At the DFT-HSE06 level, an As substitutional on O (site 3 of 3) in MoInO4F [C2/m] (1 out of 16) shows a calculated largest gap near E_F of 2.093 eV, a calculated gap between the highest occupied and lowest unoccupied levels of 2.093 eV, a net spin magnetisation per cell of 1 Bohr magnetons and a largest local magnetic moment (spin contribution) of 0.435 Bohr magnetons.
According to DFT (LDA), an In substitutional on Si in BaSiSe3 [C2/m] (1 out of 8) has a calculated largest gap near E_F of 2.001 eV and a calculated gap between the highest occupied and lowest unoccupied levels of 0.000 eV.
According to DFT-HSE06, the Zn4CdSe4Te(010) surface [Imm2] (6.2 Å thin film) has an avg. NN distance r_NN of 2.476 Å, a slab thickness d between the centres of the outermost atoms of 4.758 Å and a smallest interatomic separation of 2.416 Å.
According to r²SCAN+D3(BJ)-ATM, the VNbC(010) surface [C2/m] (7.5 Å thin film) has an electron work function of 3.40 eV.
At the DFT-HSE06 level, CsLaSeTe [R3m] shows an a-axis lattice constant of 4.610 Å, a unit-cell parameter c of 25.95 Å, a ρ_calc of 4.990 g/cm³, an avg. NN distance r_NN of 3.269 Å and a mean separation ⟨d⟩ between selenium and its 3 closest neighbors of 3.059 Å.
At the r²SCAN+D3(BJ) level, a neutral Se vacancy (site 1 of 5) in InGa5Se5S [Cm] (36-atom cell) shows an average outward movement of the atoms coordinating the defect site of -0.249 Å and a largest displacement of a host atom of 0.295 Å.
According to DFT-HSE06, InGa3P3Sb [Cm] has a calculated band-gap energy of 0.24 eV.
At the HSEsol level, S substituting for Te in La5InTe4 [I4/m] (1 in 16) shows a density of states within about 0.4 eV of the Fermi energy of 0.367 states/eV per atom.
At the r²SCAN+SOC level, Ag2Au3Pt2 [C2/m] shows a density of states within about 0.2 eV of the Fermi energy of 0.397 states/eV per atom.
At the DFT-r2SCAN level, a Pt substitutional on Ge in Heusler Co2FeGe [Fm-3m] (25% Pt-doped) shows a density of states within about 0.4 eV of the Fermi energy of 0.458 states/eV per atom, a spin polarization ratio near the Fermi energy of -27.09 %, a net spin magnetisation per cell of 24.09 Bohr magnetons and a largest local magnetic moment (spin contribution) of 3.134 Bohr magnetons.
At the DFT-HSE06 level, the Au8Rh(001) surface [I4/mmm] (6.1 Å thin film) shows a density of states within about 0.2 eV of the Fermi energy of 0.245 states/eV per atom.
At the DFT-HSE06 level, Ge substituting for Ga (site 1 of 2) in Ga4Al3P7 [Imm2] (1 in 8) (remark: doubtful: it includes the strain energy of another functional's geometry) shows a substitution energy of 1.94 eV.
At the DFT-PBEsol level, the (10-10) surface of LuRe2 [P63/mmc] (13.8 Å film) shows a density of states within about 0.2 eV of the Fermi energy of 0.759 states/eV per atom.
At the DFT-r2SCAN level, a P substitutional on Te (next to 6 Te) in PbTe3 [P4/nmm] (1 out of 24) (remark: doubtful: the k-mesh, or the interpolation on it, may be too coarse) shows a density of states within about 0.4 eV of the Fermi energy of 0.390 states/eV per atom.
According to DFT-PBEsol, a Se substitutional on I in Li3BrI2 [Imm2] (1 out of 18) has a net spin magnetisation per cell of 1 Bohr magnetons and a largest local magnetic moment (spin contribution) of 0.491 Bohr magnetons.
At the DFT-PBEsol level, Al4CoRhRu2 [R3m] (remark: without LO-TO splitting) shows a highest-frequency Γ mode without LO–TO splitting of 367 cm-1.
According to DFT-PBEsol, the (010) surface of Pb2Sn2SeTe3 [C2/m] (4.4 Å film) has an electron affinity χ of 3.68 eV.
At the MACE-MPA-0 (machine-learned potential) level, a neutral Cd-on-Te antisite defect (next to 6 Pb) in CdPb2SeTe2 [P3m1] (24-atom cell, chemical potentials of the pure elements) shows an energy of formation of 1.44 eV.
According to DFT-PBEsol, Sc2SiO5 (scandium oxyorthosilicate) [I41/amd] has an effective mass of electrons of 0.75 m_e.
According to mBEEF, the RhIr4(10-11) surface [R-3m] (9.3 Å thin film) has an electron work function of 5.41 eV.
According to DFT-r2SCAN, W2NbS4Te2 [Cm] has a density of states within about 0.2 eV of the Fermi energy of 0.348 states/eV per atom.
According to PET-MAD-S 1.6 (machine-learned potential), Al3ZnRu2 [P4/mmm] has a single-crystal elastic constant C44 of 109.1 GPa, a Poisson's ratio from the Hill-averaged bulk and shear moduli of 0.238, an isotropic aggregate V_P of 6.332 km/s, a S-wave velocity of the polycrystalline material of 3.712 km/s and a Debye temperature from elastic wave velocities of 513.1 K.
According to DFT-r2SCAN, the (001) facet of Pb2O3 (lead sesquioxide) [P21/c] (3.6 Å thin film) has an electron affinity χ of 4.42 eV.
At the DFT-r2SCAN level, the Pt3Ti2(010) surface [Cmcm] (7.1 Å thin film) shows an avg. NN distance r_NN of 2.599 Å, a slab thickness d between the centres of the outermost atoms of 4.644 Å and a smallest interatomic separation of 2.578 Å.
At the DFT-PBEsol level, ZnMgC2N4 [P2/m] shows a mixing energy relative to MgCN2 and ZnCN2 in the R-3m structure of 1.477 meV per atom.
At the HISS level, a Zr substitutional on Ta (site 2 of 2) in V2Ta2SrO11 [Cm] (1 out of 4) shows a calculated gap between the highest occupied and lowest unoccupied levels of 3.463 eV, a net spin magnetisation per cell of 1 Bohr magnetons and a largest local magnetic moment (spin contribution) of 0.844 Bohr magnetons.
At the DFT-PBEsol level, a Mo substitutional on Si in wurtzite-stannite HgCu2SiS4 (1 out of 4) shows a net spin magnetisation per cell of 1.931 Bohr magnetons and a largest local magnetic moment (spin contribution) of 1.005 Bohr magnetons.
At the DFT-HSE06 level, the (101) surface of Ti5RhSb2 [I4/mcm] (11.5 Å film) (remark: doubtful: it includes the strain energy of another functional's geometry) shows a surface formation energy of 1.61 J m⁻².
According to mTASK, a 2D sheet of InSbS [C2/m] (4 ML) has a harmonic average of the effective mass of holes over crystal directions of 5.738 m_e.
At the DFT-HSE06 level, the HfSc4N4(10-11) surface [R-3m] (5.5 Å thin film) shows an electron work function of 3.59 eV.
At the DFT-r2SCAN level, the (100) surface of CdHg4Se4Te [I-4m2] (6.6 Å film) shows an avg. NN distance r_NN of 2.650 Å, a slab thickness d between the centres of the outermost atoms of 5.052 Å and a smallest interatomic separation of 2.608 Å.
According to EAM (force field), Ni2Co3Cu3Al8 [Amm2] has a maximum zone-centre vibrational frequency of the computational cell of 336.4 cm-1.